DFT results

| crystal | system | method | remark | ⁶⁷Zn NQCC (C_Q) [MHz] |
|---|---|---|---|---|
| amorphous InGaZnO4 (cooled at 270 K/ps) | Zn atom (bonded to 5 O; 3.94 Å from the defect) at an O vacancy holding two H (charge +2; as one H on metal and a hydroxyl; the missing O was bonded to 2 Ga and 1 Zn; nearest metals Ga at 1.8 Å, Zn at 1.9 Å, Ga at 2.4 Å, In at 2.8 Å and Zn at 3.6 Å) | LAK on r2SCAN geometries | such values missed their lab check; a learned potential made the glass; includes a lasting rearrangement of the glass | -20.3 |